Computed values

formula & symmetry & case & method & result \\
\hline
LaGaTeSe & Pm & 2 + 2 superlattice & HSE06 & optical transition energy (median) 4.029 eV \\
ZrTiTa₂V₄Ge₄ & Pmm2 & 1 + 1 superlattice & r²SCAN & mean separation ⟨d⟩ between zirconium and its 5 closest neighbors 2.719 angstrom \\
Mg₂TiGeO₆ & Amm2 & 2 + 2 superlattice & SevenNet-0 (machine-learned potential) & average volume per atom 9.7 Å3/atom \\
Cr₂Rh & Fd3̄m & - & PBEsol & calculated E_g 0.00 eV \\
Y₂H₂ClI₃ & P3m1 & - & r2SCAN+D3(BJ) & average volume per atom 24.8 Å3/atom \\
anti-K2NiF4-type Ca₄As₂O & - & - & HSE12s & average volume per atom 22.7 Å3/atom \\
MnFeNi₄GaSi & P4mm & 2 + 2 superlattice & HSEsol & near-Fermi-level density of states (DOS, window half-width ≈ 0.4 eV) 0.188 states/eV per atom; spin polarisation of the electronic states near the Fermi level 26.40 %; max. atomic spin moment m_s 3.881 μB \\
CoNiPdInSb & Pmm2 & 1 + 1 superlattice & r²SCAN & near-Fermi-level density of states (DOS, window half-width ≈ 0.4 eV) 0.694 states/eV per atom; spin polarisation of the electronic states near the Fermi level -22.01 %; max. atomic spin moment m_s 0.937 μB \\